Computed values

With r2SCAN meta-GGA, we obtain for orthorhombic CaMgSeS (Amm2, no. 38) (-2.4% uniaxial strain along [010]) an energy relative to the unstrained cell of 2.992 meV/atom and a uniaxial stress, positive in tension of -1.697 GPa.
With r2SCAN meta-GGA, we obtain for orthorhombic B3NP2 (Imm2, no. 44) (+3% uniaxial strain along [010], other dimensions held) an energy relative to the unstrained cell of 13.23 meV/atom and a uniaxial stress, positive in tension of 14.54 GPa.
With PET-OMat-S (machine-learned potential), we obtain for zinc-blende BeS (F-43m) (+2% biaxial strain in the (110) plane, other dimensions held) an energy relative to the unstrained cell of 8.236 meV/atom and a mean in-plane stress, positive in tension of 4.338 GPa.
Calculations on Bi2O2Se (I4/mmm) (+1% biaxial strain in the (100) plane) with r2SCAN meta-GGA yield an energy relative to the unstrained cell of 1.694 meV/atom and a mean in-plane stress, positive in tension of 1.446 GPa.
With DFT (PBEsol), we obtain for monoclinic strontium titanium oxide (SrTiO3) (P21/m, no. 11) (+3% uniaxial strain along [001], other dimensions held) an energy relative to the unstrained cell of 4.320 meV/atom and a uniaxial stress, positive in tension of 2.834 GPa.
With r2SCAN meta-GGA, we obtain for trigonal ordered In0.75Al0.25As0.5Sb0.5 (P3m1, no. 156) (+2% uniaxial strain along [0001], other dimensions held) an energy relative to the unstrained cell of 4.018 meV/atom and a uniaxial stress, positive in tension of 2.099 GPa.
With DFT (PBEsol), we obtain for monoclinic Ag2ZnSiSSe3 (Cm, no. 8) (-0.8% biaxial strain in the (100) plane) an energy relative to the unstrained cell of 0.929 meV/atom and a mean in-plane stress, positive in tension of -0.816 GPa.
With DFT (PBEsol), we obtain for hexagonal LiO (-1% biaxial strain in the (11-20) plane) an energy relative to the unstrained cell of 0.893 meV/atom and a mean in-plane stress, positive in tension of -1.828 GPa.
Calculations on tetragonal scandium hafnium tantalum oxide (ScHfTaO6) (P42nm, no. 102) (+4.5% uniaxial strain along [100], other dimensions held) with MACE-MPA-0+D3(BJ) (machine-learned potential) yield an energy relative to the unstrained cell of 19.63 meV/atom and a uniaxial stress, positive in tension of 11.22 GPa.
Calculations on rhombohedral ordered In0.4Al0.6P0.8Sb0.2 (R3m, no. 160) (+1% biaxial strain in the (11-20) plane) with PET-OMat-S (machine-learned potential) yield an energy relative to the unstrained cell of 1.967 meV/atom and a mean in-plane stress, positive in tension of 1.266 GPa.
Calculations on orthorhombic ordered Cd0.5Zn0.5Se0.5Te0.5 (Pmm2, no. 25) (+2% biaxial strain in the (001) plane) with SOGGA yield an energy relative to the unstrained cell of 3.278 meV/atom and a mean in-plane stress, positive in tension of 1.010 GPa.
Calculations on monoclinic ordered K0.5Na0.5TlI2 (P2/m, no. 10) (+1.5% uniaxial strain along [100]) with SevenNet-l3i5 (machine-learned potential) yield an energy relative to the unstrained cell of 0.238 meV/atom and a uniaxial stress, positive in tension of 0.120 GPa.
Calculations on trigonal ordered In0.5Al0.5N (P3m1, no. 156) (-1.6% uniaxial strain along [1-100]) with DFT (PBEsol) yield an energy relative to the unstrained cell of 2.201 meV/atom and a uniaxial stress, positive in tension of -3.286 GPa.
With PET-OMat-S (machine-learned potential), we obtain for tetragonal ordered In0.25Ga0.25Al0.5N (P-42m, no. 111) (+1.6% biaxial strain in the (110) plane) an energy relative to the unstrained cell of 6.810 meV/atom and a mean in-plane stress, positive in tension of 5.521 GPa.
With r2SCAN meta-GGA, we obtain for orthorhombic GeSi2 (Imma, no. 74) (-3% biaxial strain in the (001) plane) an energy relative to the unstrained cell of 21.67 meV/atom and a mean in-plane stress, positive in tension of -5.689 GPa.
Calculations on orthorhombic ordered Hg0.8Cd0.2Se0.4Te0.6 (Imm2, no. 44) (+1% biaxial strain in the (010) plane) with DFT (PBEsol) yield an energy relative to the unstrained cell of 1.368 meV/atom and a mean in-plane stress, positive in tension of 0.691 GPa.